First-principles data

Task: estimate the r2SCAN+rVV10 result for one Na atom on free-standing pristine monolayer 1T-PtS2 (where it lands) (remark: this method missed its lab check).
Answer: distance from the sheet's mid-plane 3.21 Å

Task: estimate the r2SCAN+rVV10 result for one Se atom on free-standing monolayer h-BN with a divacancy (at the point of landing) (remark: bonds of the sheet break open).
Answer: distance from the midplane of the sheet 0.72 Å, AIM atomic charge q(Se) 0.14 e, magnetic moment in the PAW sphere of Se 0.00 μB, distance d(Se–B) from the guest Se to the sheet's closest B 2.02 Å, distance d(Se–N) from the guest Se to the sheet's closest N 2.07 Å and largest shift in position of a sheet atom 0.55 Å

Q: What does rev-vdW-DF2 give for one Rh atom on free-standing monolayer 1H-TaS2 with two S vacancies, one in each face and as close as they can be (where it lands) (remark: the same calculation in r2SCAN+rVV10 missed its lab check)?
A: The distance from the sheet's mid-plane is 1.19 Å.

Task: estimate the r2SCAN+rVV10 result for isolated Sn atom on free-standing monolayer 1H-MoS2 with one ring bounded by three vacant S columns (at the saddle point for penetration through the sheet).
Answer: distance from the sheet's mid-plane 0.00 Å, Bader partial charge of tin -0.52 e, Hirshfeld atomic spin moment, Sn 0.03 μ_B, net magnetic moment (spin) 0 μ_B, distance of closest approach between Sn and Mo atoms 2.52 Å and deformation energy of the sheet 3.26 eV

Q: What does r2SCAN+rVV10 give for one Zr atom on free-standing graphene with a Stone-Wales defect (where it lands) (remark: this method missed its lab check; the atom heals the defect)?
A: The distance from the sheet's mid-plane is 2.01 Å.

Q: What does r2SCAN+rVV10 give for one Ag atom on free-standing pristine monolayer 1H-WSe2, at 6% biaxial tension (where it lands) (remark: this method missed its lab check)?
A: The distance from the sheet's mid-plane is 3.20 Å.

Q: What does r2SCAN+rVV10 give for lone W atom on a substrate-free pristine 1H-WSe2 single layer (at the site where it adsorbs) (remark: this method missed its lab check)?
A: The distance from the sheet's mid-plane is 3.28 Å.

Task: estimate the r2SCAN+rVV10 result for one Bi atom on free-standing 1H-MoS2 single layer with one column of S (upper and lower) substituted by O (at the site where it adsorbs) (remark: this method missed its lab check).
Answer: distance from the sheet's mid-plane 4.05 Å

Q: What does r2SCAN+rVV10 give for vanadium adatom on freestanding polycrystalline-type graphene with a 21.8° tilt grain boundary of pentagon-heptagon (5-7) dislocations (at the site where it adsorbs) (remark: this method missed its lab check)?
A: The distance from the sheet's mid-plane is 1.53 Å.

Task: estimate the r2SCAN+rVV10 result for single Li atom on freestanding 1T-TiS2 monolayer with two S vacancies at nearest sites on opposite faces (at the saddle point for penetration through the sheet).
Answer: distance from the sheet's mid-plane 0.00 Å, Bader partial charge of lithium 0.87 e, Hirshfeld atomic spin moment, Li 0.00 μ_B, net magnetic moment (spin) 1 μ_B, distance of closest approach between Li and Ti atoms 2.55 Å and deformation energy of the sheet 0.85 eV

Q: What does r2SCAN+rVV10 give for one Rh adatom on free-standing 1L 1H-MoS2 with one substitutional Re (Re_Mo) (at the site where it adsorbs) (remark: this method missed its lab check)?
A: The distance from the sheet's mid-plane is 2.63 Å.

Q: What does r2SCAN+rVV10 give for lone In atom on a substrate-free pristine 1H-MoSe2 single layer (at the site where it adsorbs) (remark: this method missed its lab check)?
A: The distance from the sheet's mid-plane is 3.87 Å.

Q: What does r2SCAN+rVV10 give for one Co atom on free-standing monolayer 1T-PtS2 with two S vacancies, one in each face and as close as they can be (at the transition state for passing through) (remark: the saddle is unconfirmed)?
A: The distance from the sheet's mid-plane is 0.68 Å, the Bader partial charge of cobalt is 0.84 e, the Hirshfeld atomic spin moment, Co is 2.20 μ_B, the net magnetic moment (spin) is 3 μ_B, the distance of closest approach between Co and S atoms is 2.15 Å and the distance of closest approach between Co and Pt atoms is 2.42 Å.

Task: estimate the r2SCAN+rVV10 result for one Cu atom on free-standing pristine monolayer 1H-MoS2, at 2% biaxial tension (at the transition state for passing through).
Answer: distance from the sheet's mid-plane 0.00 Å, Bader partial charge of copper 0.32 e, Hirshfeld atomic spin moment, Cu 0.11 μ_B, net magnetic moment (spin) 1 μ_B, distance of closest approach between Cu and Mo atoms 2.25 Å and distance of closest approach between Cu and S atoms 2.38 Å

Q: What does r2SCAN+rVV10 give for one W atom on free-standing pristine monolayer 1T-PtS2 (where it lands) (remark: this method missed its lab check)?
A: The distance from the sheet's mid-plane is 0.52 Å.

Q: What does r2SCAN+rVV10 give for one K atom on free-standing monolayer 1T-ZrS2 with two S vacancies, one in each face and as close as they can be (at the transition state for passing through)?
A: The distance from the sheet's mid-plane is 0.12 Å, the Bader partial charge of potassium is 0.80 e, the Hirshfeld atomic spin moment, K is 0.01 μ_B, the net magnetic moment (spin) is 1 μ_B, the distance of closest approach between K and S atoms is 2.90 Å and the distance of closest approach between K and Zr atoms is 3.38 Å.

Task: estimate the r2SCAN+rVV10 result for single-atom Ca on a free-standing graphene monolayer with a 4-atom vacancy (central C + 3 first neighbours) (at the site where it adsorbs) (remark: this method missed its lab check).
Answer: distance from the sheet's mid-plane 1.18 Å

Q: What does r2SCAN+rVV10 give for single Na atom on freestanding 1T-PtSe2 monolayer with two Se vacancies at nearest sites on opposite faces (at the site where it adsorbs) (remark: this method missed its lab check)?
A: The distance from the sheet's mid-plane is 2.28 Å.

Task: estimate the r2SCAN+rVV10 result for one W atom on free-standing pristine monolayer h-BN (at the transition state for passing through).
Answer: distance from the sheet's mid-plane 0.73 Å, Bader partial charge of tungsten 1.13 e, Hirshfeld atomic spin moment, W 0.14 μ_B, net magnetic moment (spin) 0 μ_B, distance of closest approach between W and N atoms 1.93 Å and distance of closest approach between W and B atoms 1.99 Å

Q: What does r2SCAN+rVV10 give for a lone nickel (Ni) atom on free-standing pristine monolayer h-BN, lattice stretched 4% in both in-plane directions (at the site where it adsorbs) (remark: this method missed its lab check)?
A: The distance from the sheet's mid-plane is 1.74 Å.

Q: What does r2SCAN+rVV10 give for single cadmium atom on free-standing graphene with a triple vacancy (at its most stable site)?
A: The distance from the sheet's mid-plane is 0.07 Å, the Bader partial charge of cadmium is 0.92 e, the Hirshfeld atomic spin moment, Cd is 0.09 μ_B, the net magnetic moment (spin) is 2 μ_B and the distance of closest approach between Cd and C atoms is 2.05 Å.

Task: estimate the r2SCAN+rVV10 result for one Ru atom on suspended graphene with a C mono-vacancy under 6% tensile biaxial strain (at the saddle point for penetration through the sheet).
Answer: distance from the sheet's mid-plane 0.00 Å, Bader partial charge of ruthenium 0.73 e, distance of closest approach between Ru and C atoms 1.84 Å and deformation energy of the sheet 0.35 eV

Q: What does r2SCAN+rVV10 give for Ag adatom on free-standing graphene with a F-passivated six-atom pore (one ring missing), one F on each of the 6 rim atoms (at the site where it adsorbs) (remark: this method missed its lab check)?
A: The distance from the sheet's mid-plane is 2.82 Å.

Q: What does r2SCAN+rVV10 give for one Ag atom on free-standing monolayer 1H-MoSe2 with two neighbouring empty Se columns (at the transition state for passing through)?
A: The distance from the sheet's mid-plane is 2.96 Å, the Bader partial charge of silver is 0.39 e, the Hirshfeld atomic spin moment, Ag is 0.00 μ_B, the net magnetic moment (spin) is 1 μ_B, the distance of closest approach between Ag and Se atoms is 2.48 Å and the distance of closest approach between Ag and Mo atoms is 2.94 Å.